Simulation summary

4H-SiC in P63mc, Ag on Si's site, on the hexagonal site of Si, net spin 1 μB at charge -2 and 0 μB at charge -3, in a metastable form at charge -3
functional: hybrid DFT (HSE06)
(-2/-3) thermodynamic transition level above the valence band edge: 2.52 eV
(-2/-3) thermodynamic transition level below the conduction band edge: 0.62 eV

the reaction Al(MeCp)(CH3)2* → Al(CH3)2* + (MeCp)* on Al/Sc-terminated Al3Sc(111)
functional: r2SCAN+rVV10//rev-vdW-DF2
remark: the same calculation in rev-vdW-DF2 missed its lab check
energy barrier for the surface reaction from the adsorbed initial state: 0.12 eV
E_TS − E(gas-phase reactant): -1.41 eV

CuAl2 in I4/mcm
functional: RPBE on rescaled r2SCAN geometries
remark: not checked against measurements
bulk ballistic conductance per unit area along [001] at 300 K: 1.13 ×10¹⁵ S/m²

O vacancy in the vicinity of the a-InGa₃Zn₂O₈/a-HfO₂ interface, 5.8 Å into the amorphous HfO2 from interface 1, total charge +2, reaction: H in the O vacancy + H on a nearby anion → the vacancy + H2
functional: DFT (r2SCAN)
remark: one path at one site in one model; not checked against measurements
activation energy of the forward reaction: 0.61 eV
E_TS − E_FS: 0.37 eV
ΔE_rxn: 0.24 eV

3C-gallium(III) phosphide, Cu at the Ga position (Cu_Ga), defects of charge -2 at 1 × 10²⁰ cm⁻³, no scattering by free electrons or holes
functional: PBEsol (partly with r2SCAN force constants) + T-matrix and Boltzmann transport
remark: the same calculation in r2SCAN missed its lab check on dopants that give free carriers; the defect's scattering is probably a little low; the change in the bonds probably reaches beyond the atoms calculated
LTC at 300 K with a 20 nm boundary MFP: 7.43 W/m-K
LTC at 300 K with a 100 nm boundary MFP: 18.9 W/m-K
LTC at 300 K with a 1000 nm boundary MFP: 45.4 W/m-K

amorphous HfO₂ substrate with 6.7 OH sites per square nanometer bearing the surface-bound MoOCl₃ and Cl fragments of a dissociated MoOCl₄ molecule, reaction MoOCl3* + H2 → MoHOCl2* + HCl, 1.19 nm² of surface per supercell
functional: ωB97M-V//r2SCAN+rVV10
remark: not checked against measurements; one patch of a glass that a learned potential made; other bonds change too; the precursor's own reaction is doubtful; the reference surface relaxed to a lower form
energy of the adsorbed products relative to the separated reactants: 0.51 eV
ΔE_rxn (separated reactants → separated products): 0.78 eV
desorption energy of the gaseous by-product: 0.27 eV

gas-phase dissociation GaMe2(NCO) → GaMe2 + NCO
functional: B2GP-PLYP-D3(BJ)//ωB97X-D3(BJ)
remark: not checked against measurements
dissociation energy at 0 K: 4.84 eV

gas-phase dissociation GeCl4(NHMe2) → GeCl3(NHMe2) + Cl
functional: B2GP-PLYP-D3(BJ)//ωB97X-D3(BJ)
remark: not checked against measurements
dissociation energy at 0 K: 3.25 eV

gaseous GeH2F2⁻, doublet, anion of: difluorogermane
functional: ωB97X-D3(BJ)
zero-point energy correction: 0.481 eV
min. harmonic vib. freq.: 169 cm⁻¹
harmonic wavenumber of the highest-frequency mode: 2018 cm⁻¹

clean silicon (001) 2×1 surface under an equibiaxial in-plane strain of +1.5%, reaction Sb (second layer) + Si (top layer) → Sb (top layer) + Si (second layer) (direct exchange between the top two layers; the two bonded atoms swap places directly, with no adatom or vacancy to help), slab model with a 2.44 nm² lateral cell
functional: r2SCAN+rVV10
remark: a bare dimer is flat rather than buckled in some state; its electronic state is in doubt; on this stretched face a flat dimer may be lower
E_ZPE(TS) − E_ZPE(initial state): -0.03 eV

As_Si in IrSi(011) (Si termination, depth 2.7 Å), lattice constants ordered b < a < c
functional: BEEF-vdW on rescaled rev-vdW-DF2 geometries
remark: the same calculation in rev-vdW-DF2 missed its lab check on pure metals
substitution energy of As for Si (As referenced to gas-phase AsH₃ minus 3/2 H₂, Si to solid Si): 0.53 eV

amorphous 5:1:6 indium-gallium-zinc oxide, Zn atom (bonded to 4 O; 2.76 Å from the defect) at an O vacancy holding one H (charge +1; as H on metal; the missing O was bonded to 1 In, 1 Ga and 2 Zn; nearest metals Ga at 1.8 Å, Zn at 2.0 Å, In at 2.1 Å, Zn at 2.7 Å and Zn at 3.0 Å)
functional: DFT (r2SCAN)
remark: not checked against measurements; a learned potential made the glass; without the cell's charged background, about 0.2 eV higher per unit of positive charge; with the core hole its sign may differ
initial-state Zn 1s core-level shift (CLS) from the mean Zn binding energy in the defect-free film: 0.18 eV
ΔE_B(Zn 1s, initial state) with respect to the same site in the defect-free cell: 0.04 eV